DFT results

| crystal | symmetry | case | theory | remark | result |
|---|---|---|---|---|---|
| rock salt MgO | - | K_Mg defect, charge -1, no free-carrier scattering | r2SCAN + T-matrix and Boltzmann transport | this method missed its lab check on dopants that give free carriers; the defect's scattering is probably a little low | lattice thermal conductivity at 300 K (1e17 defects/cm³) 53.8 W/(m K); lattice thermal conductivity at 300 K (1e18 defects/cm³) 53.6 W/(m K); lattice thermal conductivity at 300 K (1e19 defects/cm³) 51.8 W/(m K); lattice thermal conductivity at 300 K (1e20 defects/cm³) 42.4 W/(m K); lattice thermal conductivity at 300 K (1e21 defects/cm³) 23.6 W/(m K) |
| gas-phase dissociation Mg(NEtMe)(OH) → Mg(OH) + NEtMe | - | - | PBE0-D3(BJ)//ωB97X-D3(BJ) | not checked against measurements | bond dissociation energy at 0 K 2.71 eV |
| Q³ α-cristobalite SiO₂(101) surface (4.9 SiOH nm⁻²) | - | band of the antisymmetric C-H stretch of CH3 bonded to N (the 3rd highest in wavenumber of 3 such; 2 modes per cell) at the reacting site after the step O-H* + Mo(NtBu)2(NMe2)2 → O-Mo(NtBu)2(NMe2)* + HNMe2, 1.6 nm² cell | r2SCAN+rVV10 | such values missed their lab check in r2SCAN+rVV10; the product may have lower forms | harmonic wavenumber (intensity-weighted mean) 3023 cm-1; anharmonic wavenumber (Morse estimate) 2888 cm-1; harmonic wavenumber with D in place of H 2237 cm-1 |
| B + Zr system (two neutral atoms in free space) | - | lowest electronic state found, relative to the separate atoms | scalar-relativistic MP2 | not checked against measurements | interaction energy (0.4 Å apart) 848.2 eV; interaction energy (0.45 Å apart) 614.0 eV; interaction energy (0.5 Å apart) 455.1 eV; interaction energy (0.6 Å apart) 265.7 eV; interaction energy (0.7 Å apart) 161.8 eV; interaction energy (0.8 Å apart) 98.54 eV |
| the gas-phase addition Mo((CH3)3CN)2(N(CH3)2)2 + H2 → MoH((CH3)3CNH)((CH3)3CN)(N(CH3)2)2 | - | - | ωB97X-D3(BJ) | - | Hirshfeld charge on the Mo in the product 0.71 e |
| rutile GeO₂ | P4₂/mnm | Ti_Ge defect, in its lowest form at each charge | HSE | not checked against measurements | relaxation volume (charge -1, Fermi level at the valence band top) 6.0 Å³; relaxation volume (charge -1, Fermi level at the conduction band bottom) -2.4 Å³ |
| bare Ru(0001) slab | - | MoCl5 adsorbed on a full inhibitor layer of acetylacetone (enol) (bound by Hacac → C5H7O2* + ½ H2; 2.5 per nm²), less one molecule per cell,, 1.57 nm² cell | r2SCAN+rVV10 | not checked against measurements | molecular adsorption energy (negative if bound) -3.64 eV |
| Y-doped tetragonal (P42/nmc) ZrO₂ with Y on 6.25% of cation sites and compensating vacancies on 1.56% of O sites | - | clamped to the polar phase's (001) plane at -2% biaxial strain, in its own lowest orientation, one quasi-random Zr30Y2O63 cell | GGA-PBEsol | not checked against measurements | computed band gap (counting any defect levels) 3.90 eV |
| gas-phase fragmentation of precursor ion IrCl₂(NH₂)⁺ to product ion IrCl₂⁺ and neutral NH₂ | - | - | ωB97M-V//ωB97X-D3(BJ) | not checked against measurements | dissociation energy at 0 K 3.94 eV |
| gaseous TiCl3(OAc) | - | name: (acetato)trichlorotitanium | ωB97X-D3(BJ) | - | smallest Cl-Ti-O angle 89 degrees; largest Cl-Ti-O angle 153 degrees; O-Ti-O angle 63 degrees |
| clean Si(111)-2×2 with adatoms | - | band of the symmetric Si-H stretch of SiH2 bonded to two Si (one mode per cell) at the reacting site after the step Si2H6(g) → Si2H5* + H* (at an adatom and the nearest rest atom (bare Si and bare Si)), 1.5 nm² cell | r2SCAN+rVV10 | the product may have lower forms | mean length of the stretching bonds 1.491 Å; Cartesian force constant between the bond's two atoms (along the bond) 16.1 eV/Å² |
| rearranged configuration of a-InGaZnO₄ with surface OH after HCl adsorption at 1.7 molecules/nm² | - | removal of one surface atom as ZnCl2(g), 1.16 nm² cell | RPBE//r2SCAN+rVV10 | not checked against measurements; a rebuilt layer, which a real surface needn't reach; an upper bound; one patch of a glass that a learned potential made | removal energy (at the easiest site found, with any ligands taken from the surface) 2.73 eV |
| single-layer WSe₂ with an amorphous HfO₂ overlayer | - | mean line of the regular W atoms inside the monolayer WSe2 in a stack | PBEsol ΔSCF on HSE06+D3(BJ) geometries | one small model of the interface | core-level W 4f7/2 binding energy (from the valence band maximum of monolayer WSe2, calibrated to one measured line) 31.54 eV |
| amorphous phosphosilicate with a 1:8 phosphorus-to-silicon atom ratio (represented by Si₃₂P₄O₇₄) | - | reaction P-O + H2O → P-OH + H-O of one molecule with one P-O bond, at one 1.59 Å bond picked as typical, with the attacked P bonded to 4 O, and the leaving O to 2 P at an angle of 133° to the bond | PBE0-D3(BJ) on r2SCAN+rVV10 geometries | barely checked against measurements; the glass is a bond-switching model; probably about 0.2 eV too low, to judge by coupled cluster on molecules; the highest of 2 saddles; the H passes by way of another atom; a higher saddle may lie on the way | transition-state energy (relative to the free gas and the empty glass) 1.64 eV; activation barrier (from the molecule's lowest state beside the bond) 2.11 eV |
| Si-O scission by HF with HCl (aqueous, SiO₂ modeled as the cluster Si(OH)₂F-OSi(OH)₃) | - | 3 further explicit waters, etchant at 1 mol/L, its parts already together, associative path | ωB97M-V/SMD//B3LYP-D4 | this method missed its lab check | gas-phase electronic part of the Gibbs energy barrier at 25 °C -81.6 kJ/mol; continuum solvation part of the Gibbs energy barrier at 25 °C 41.1 kJ/mol; zero-point part of the Gibbs energy barrier at 25 °C 17.5 kJ/mol; thermal enthalpy part of the Gibbs energy barrier at 25 °C -3.5 kJ/mol; entropic (-TΔS) part of the Gibbs energy barrier at 25 °C 63.9 kJ/mol |
| monoclinic Ga₂O₃ | - | Mn_Ga defect, on the Ga site with 6 O neighbours at a mean 2.00 Å, net spin 4 μB at charge 0 and 5 μB at charge -1 | r²SCAN | the host also self-traps holes; such energies were too low in their lab check | vertical emission energy if radiative (hole capture at charge -1) 1.64 eV |
| vacant O site in amorphous In–Ga oxide (In:Ga = 2:1) | - | 180-atom sample no. 2 | HISS | a learned potential made the glass; not checked against measurements | transition level below conduction band (+2/0, between each charge's most stable site) -0.15 eV |
| second intermediate in the aqueous cleavage of the Si-H bond of Si(NH2)3-H (a cluster model of hydrogen-rich nitride or polysilazane) by OH⁻ | - | 3 further explicit waters, etchant at 1 mol/L, associative path; at this point: with the bond broken and a new group on the center | B3LYP-D4/C-PCM | - | Si-H distance (bond to the leaving group) 3.439 Å; Si-O distance (new bond) 1.635 Å; angle between the new bond and the bond to the leaving group 38 degrees |
| Pca21-phase Hf₀.₅Zr₀.₅O₂ with yttrium on 6.25% of its cation sites, 1.56% of its O sites vacant to compensate and a further 1.56% vacant without compensation | - | stress-free, one quasi-random Hf15Zr15Y2O62 cell | HSE | not checked against measurements | computed band gap (counting any defect levels) 2.04 eV |
| RuAl | Pm3̄m | suspended (110)-oriented film, 1.9 nm in thickness,, 9 atomic layers, with 7.9 F atoms/nm² adsorbed in an ordered layer on the top face | r²SCAN | - | density of states at the Fermi level (per atom of the conductor) 0.825 states/(eV atom) |
| rutile (TiO₂) | - | Ag_Ti defect | DD-RSH-CAM | - | zero phonon line (hole capture at charge -3) 2.15 eV; relaxation energy (hole capture at charge -3) 0.96 eV; mean phonon energy (hole capture at charge -3) 77 meV; lower bound on the Huang Rhys factor (hole capture at charge -3) 12.5; classical barrier to nonradiative capture (hole capture at charge -3) 0.37 eV; emission peak if radiative (hole capture at charge -3) 1.19 eV |
| amorphous In-Ga oxide (In:Ga = 1:5) | - | Ga atom (neighbours O at 1.84, 1.88, 1.89, 2.00 and 2.24 Å; nearest metal Ga at 2.92 Å; 2.05 Å from the defect) at an O vacancy (charge +1; the missing O was bonded to 2 In and 2 Ga; nearest metals Ga at 2.1 Å, In at 2.2 Å, In at 2.2 Å, Ga at 2.6 Å and Ga at 3.1 Å) | LAK on r2SCAN geometries | not checked against measurements; a learned potential made the glass; the isotropic part lacks core polarization; this form is never the stable one in HSE06 | isotropic ⁶⁹Ga hyperfine coupling 79.0 MHz; principal ⁶⁹Ga hyperfine value (smallest in size) 70.0 MHz; principal ⁶⁹Ga hyperfine value (middle in size) 72.0 MHz; principal ⁶⁹Ga hyperfine value (largest in size) 95.0 MHz |
| [Ru(C₇H₄O₃)(H₂O)₄]⁺ cation in water | - | octahedral, doublet, ligand bound by 1 carboxyl O and 1 phenolic O; ligand, in any protonation state: salicylate | ωB97M-V/SMD//B3LYP-D4 with no outer waters | - | Wiberg bond order from Ru to the ligand's phenolic O 0.66; Wiberg bond order from Ru to the ligand's carboxyl O 0.49; lowest Wiberg bond order from Ru to water 0.28; highest Wiberg bond order from Ru to water 0.34 |
| wurtzite GaN alloyed with Sc at 50% of the cation sites | - | (0001) film at -3% biaxial strain, one quasi-random Ga24Sc24N48 cell | GGA-PBEsol | not checked against measurements | longitudinal sound speed along c at open circuit 7.06 km/s |
| Cl-loss channel forming WF₃Cl₂⁻ in DEA to gaseous WF₃Cl₃ | - | - | r2SCAN-D4//ωB97X-D3(BJ) | not checked against measurements | thermochemical threshold energy at 0 K 0.37 eV |
| single Ti atom on unsupported 1H-phase WS₂ monolayer with a pore left by removing one W and its full shell of six S | - | where it lands | r2SCAN+rVV10 | - | Bader charge of Ti 1.33 e; Hirshfeld moment of Ti 0.28 μB; net spin moment 0 μB; shortest Ti-S distance 2.51 Å; shortest Ti-W distance 2.94 Å |
| reaction Ti(Cp)* → Ti(cyclo[CCHCHCHCH])* + H* on Si-terminated TiSi(210) (axes b < c < a) | - | - | rev-vdW-DF2 | the barrier may be too low, as DFT didn't follow the whole path | C-H distance in the transition state (breaking bond) 1.68 Å; magnitude of the transition state's imaginary frequency (rigid slab) 569 cm-1; net Bader charge on the adsorbate in the transition state -0.04 e; zero-point correction to the forward barrier -0.16 eV |
| dissociative attachment process e + CH₂FCl → F⁻ + CH₂Cl in the gas phase | - | - | r2SCAN-D4//ωB97X-D3(BJ) | not checked against measurements | thermochemical threshold energy at 0 K 1.23 eV |
| InAs (F-43m) with Sn on 6.25% of the In sites (1.1×10²¹ cm⁻³) | - | periodic array of neutral dopants, at the undoped r2SCAN+rVV10 lattice, no spin-orbit coupling | LAK on r2SCAN geometries | not checked against measurements | Fermi level above the conduction band edge (undoped host with as many electrons in rigid bands) 1.318 eV; density of states at the Fermi level (undoped host with as many electrons in rigid bands) 5.4e+21 per eV per cm³ |
| the aqueous cleavage of the Si-H bond of Si(GeH3)(SiH3)2-H (a cluster model of SiGe) by F⁻ | - | 3 further explicit waters, etchant at 1 mol/L, associative path | ωB97M-V/C-PCM//B3LYP-D4 | this method missed its lab check | Gibbs energy barrier at 25 °C (largest rise from the reactants or any minimum reached first) 130.0 kJ/mol; log10 of the Eyring rate per bond in s⁻¹ (25 °C, 1 mol/L of etchant) -10.0 |
| A15 Mo₃Ge | - | (111) top surface, current along [10-1], single crystal with fully diffuse surfaces | r2SCAN + a Boltzmann size-effect model | not checked against measurements; its bulk resistivity comes from a calculation that missed its lab check | thin-film resistivity at 295 K (5 nm thick) 23.4 μΩ cm; thin-film resistivity at 295 K (10 nm thick) 19.2 μΩ cm; thin-film resistivity at 295 K (20 nm thick) 17.1 μΩ cm |
| polar o-phase (Pca21) HfO₂ (111) film with 4 layers of metal ions and vacuum on both sides | - | polar axis c, with 4 H2O taken up on each face and 1 × (H⁺ taken off on the positive face and H⁺ added on the negative face) per 45 Å² cell | r2SCAN+rVV10 | not checked against measurements | effective coordination number in cation layer 1 (counted from the polarization's positive face) 6.8; effective coordination number in cation layer 2 (counted from the polarization's positive face) 6.8; effective coordination number in cation layer 3 (counted from the polarization's positive face) 6.8; effective coordination number in cation layer 4 (counted from the polarization's positive face) 6.7 |